First-principles data

compound, system, theory, remark, "E_seg at the most stable site (reference: most stable site in bulk Ir, negative = bound) [eV]"
N impurity in the coherent twin boundary (Σ3 [1-10](111) symmetric tilt) of FCC Ir, solute coverage 1.3 atoms/nm², r2SCAN, this method missed its lab check, -0.08